Calculated properties

CdSnSi2O7 (C2) by revPBE -> calculated band gap Eg 2.32 eV